As measured, MoSi2 (I4/mmm) has a density of 6310 kg/m³ (294 K).
Task: estimate the DFT (r2SCAN) result for α-MoSi2 [I4/mmm].
Answer: crystallographic density Dx 6.30 g/cm^3, cohesive energy (E_coh) 5.46 eV per atom and density of states at the Fermi level 0.068 per eV per atom

Q: What does DFT (r2SCAN) give for AgHf4N3 [R-3m]?
A: The crystallographic density Dx is 12.98 g/cm^3, the cohesive energy (E_coh) is 6.75 eV per atom and the density of states at the Fermi level is 0.21 per eV per atom.

Task: estimate the DFT (r2SCAN) result for Ti₃C₂P [P6₃/mmc].
Answer: crystallographic density Dx 4.68 g/cm^3, ΔE vs. competing phases 1 meV atom⁻¹, cohesive energy (E_coh) 6.53 eV per atom and density of states at the Fermi level 0.38 per eV per atom

Q: What does DFT (r2SCAN) give for La₃PdSb₂ [Pnma]?
A: The crystallographic density Dx is 7.05 g/cm^3, the ΔE vs. competing phases is 99 meV atom⁻¹, the cohesive energy (E_coh) is 4.70 eV per atom and the density of states at the Fermi level is 0.73 per eV per atom.

Q: What does DFT (r2SCAN) give for cubic antiperovskite Ca₃GeO?
A: The crystallographic density Dx is 3.33 g/cm^3, the ΔE vs. competing phases is -20 meV atom⁻¹ and the cohesive energy (E_coh) is 4.34 eV per atom.

Q: What does r2SCAN+U+rVV10 give for Cs₃Fe₂Cl₉ [P3̄m1]?
A: The crystallographic density Dx is 3.58 g/cm^3 and the ΔE vs. competing phases is 29 meV atom⁻¹.

Task: estimate the DFT (r2SCAN) result for LiCu₂Sn [P6₃/mmc].
Answer: crystallographic density Dx 6.98 g/cm^3, ΔE vs. competing phases 14 meV atom⁻¹, cohesive energy (E_coh) 3.33 eV per atom and density of states at the Fermi level 0.21 per eV per atom

Q: What does DFT (r2SCAN) give for In₃PTe₃ [Cm]?
A: The crystallographic density Dx is 5.40 g/cm^3, the ΔE vs. competing phases is 23 meV atom⁻¹ and the cohesive energy (E_coh) is 2.90 eV per atom.

Experimentally, K3BP2 (monoclinic) has a density of 1.802 g/cm³ (single crystal, X-ray density).
Q: What does DFT (r2SCAN) give for K₃BP₂ [C2/c]?
A: The crystallographic density Dx is 1.82 g/cm^3, the ΔE vs. competing phases is -103 meV atom⁻¹ and the cohesive energy (E_coh) is 3.14 eV per atom.

In experiments on LaSI (Pbca), the density is 5.18 g/cm³ (orthorhombic, X-ray density).
Q: What does DFT (r2SCAN) give for LaSI (lanthanum sulfoiodide) [Pbca]?
A: The crystallographic density Dx is 5.08 g/cm^3, the ΔE vs. competing phases is 20 meV atom⁻¹ and the cohesive energy (E_coh) is 4.92 eV per atom.

Task: estimate the DFT (r2SCAN) result for Pd₅Ge₂ [P4/mmm].
Answer: crystallographic density Dx 10.43 g/cm^3, ΔE vs. competing phases 55 meV atom⁻¹, cohesive energy (E_coh) 4.46 eV per atom and density of states at the Fermi level 0.17 per eV per atom

Task: estimate the DFT (r2SCAN) result for Cu₂MnTe₂ [R3̄m].
Answer: crystallographic density Dx 6.79 g/cm^3 and cohesive energy (E_coh) 3.35 eV per atom

Task: estimate the r2SCAN+U result for Na4CrO5 [I4].
Answer: crystallographic density Dx 3.13 g/cm^3 and ΔE vs. competing phases 40 meV atom⁻¹

As measured, Cu2CdSiS4 (wurtz-stannite, Pmn21) has a density of 4.258 g/cm³ (300 K, X-ray).
Task: estimate the r2SCAN+rVV10 result for Cu₂CdSiS₄ [Pc].
Answer: crystallographic density Dx 4.34 g/cm^3, ΔE vs. competing phases 13 meV atom⁻¹ and cohesive energy (E_coh) 3.97 eV per atom

Q: What does DFT (r2SCAN) give for ordered Sr₀.₅Ca₀.₅O [I4₁/amd]?
A: The crystallographic density Dx is 4.27 g/cm^3, the ΔE vs. competing phases is 35 meV atom⁻¹ and the cohesive energy (E_coh) is 5.45 eV per atom.

Task: estimate the DFT (r2SCAN) result for CrNb4S8 [P63/mmc].
Answer: crystallographic density Dx 4.83 g/cm^3, ΔE vs. competing phases -18 meV atom⁻¹, cohesive energy (E_coh) 5.38 eV per atom and density of states at the Fermi level 0.26 per eV per atom

Task: estimate the r2SCAN+U result for Mg₂VO₃ [P3̄m1].
Answer: crystallographic density Dx 4.28 g/cm^3 and ΔE vs. competing phases -1 meV atom⁻¹

Q: What does DFT (r2SCAN) give for Nb₅W₃ [R3m]?
A: The crystallographic density Dx is 12.39 g/cm^3, the ΔE vs. competing phases is 8 meV atom⁻¹, the cohesive energy (E_coh) is 7.03 eV per atom and the density of states at the Fermi level is 0.87 per eV per atom.

Q: What does r2SCAN+rVV10 give for TaSe₃ (tantalum triselenide) [P2₁/m]?
A: The crystallographic density Dx is 7.92 g/cm^3, the ΔE vs. competing phases is -52 meV atom⁻¹, the cohesive energy (E_coh) is 4.84 eV per atom and the density of states at the Fermi level is 0.15 per eV per atom.

Task: estimate the r2SCAN+U result for CaNiO3 [P6322].
Answer: crystallographic density Dx 4.00 g/cm^3 and ΔE vs. competing phases 11 meV atom⁻¹

When Ca2Nb2O7 (phase not stated) is measured, the density is 4.39 g/cm³.
Task: estimate the DFT (r2SCAN) result for Ca₂Nb₂O₇ (calcium pyroniobate) [P2₁/c].
Answer: crystallographic density Dx 3.87 g/cm^3 and cohesive energy (E_coh) 6.44 eV per atom

Q: What does r2SCAN+rVV10 give for NaAlTe₂ [I4̄2d]?
A: The crystallographic density Dx is 3.82 g/cm^3, the ΔE vs. competing phases is 7 meV atom⁻¹ and the cohesive energy (E_coh) is 3.27 eV per atom.

Q: What does DFT (r2SCAN) give for InGeO₃ [P3̄1m]?
A: The crystallographic density Dx is 5.35 g/cm^3, the ΔE vs. competing phases is 84 meV atom⁻¹ and the cohesive energy (E_coh) is 4.60 eV per atom.

Q: What does DFT (r2SCAN) give for Ca₄PtCu₃ [Pmm2]?
A: The crystallographic density Dx is 4.84 g/cm^3, the ΔE vs. competing phases is 23 meV atom⁻¹, the cohesive energy (E_coh) is 3.57 eV per atom and the density of states at the Fermi level is 0.39 per eV per atom.

Task: estimate the DFT (r2SCAN) result for LiHf₇N₈ [Fm3̄m].
Answer: crystallographic density Dx 12.46 g/cm^3, ΔE vs. competing phases 9 meV atom⁻¹, cohesive energy (E_coh) 7.14 eV per atom and density of states at the Fermi level 0.19 per eV per atom

Task: estimate the DFT (r2SCAN) result for Pd₄AuB [C2/c].
Answer: crystallographic density Dx 12.28 g/cm^3, ΔE vs. competing phases -4 meV atom⁻¹, cohesive energy (E_coh) 4.57 eV per atom and density of states at the Fermi level 0.30 per eV per atom

Task: estimate the DFT (r2SCAN) result for CsCl-type ScRh.
Answer: crystallographic density Dx 7.42 g/cm^3, ΔE vs. competing phases -132 meV atom⁻¹, cohesive energy (E_coh) 5.80 eV per atom and density of states at the Fermi level 0.27 per eV per atom

Task: estimate the DFT (r2SCAN) result for SnNb2O6 [Pnma].
Answer: crystallographic density Dx 5.42 g/cm^3, ΔE vs. competing phases 63 meV atom⁻¹ and cohesive energy (E_coh) 6.21 eV per atom

Task: estimate the DFT (r2SCAN) result for Ba₂MgO₃ [C2/c].
Answer: crystallographic density Dx 5.43 g/cm^3, ΔE vs. competing phases 31 meV atom⁻¹ and cohesive energy (E_coh) 5.18 eV per atom

Q: What does r2SCAN+rVV10 give for Zr₃TlS [Cmcm]?
A: The crystallographic density Dx is 8.05 g/cm^3, the ΔE vs. competing phases is 14 meV atom⁻¹, the cohesive energy (E_coh) is 5.57 eV per atom and the density of states at the Fermi level is 0.65 per eV per atom.

Q: What does DFT (r2SCAN) give for ordered Mg₀.₅Cd₀.₅SnP₂ [I4̄]?
A: The crystallographic density Dx is 4.09 g/cm^3, the ΔE vs. competing phases is -1 meV atom⁻¹ and the cohesive energy (E_coh) is 3.15 eV per atom.

Task: estimate the DFT (r2SCAN) result for Sc₄Si₂N [Pbam].
Answer: crystallographic density Dx 3.28 g/cm^3, ΔE vs. competing phases 260 meV atom⁻¹, cohesive energy (E_coh) 5.26 eV per atom and density of states at the Fermi level 0.58 per eV per atom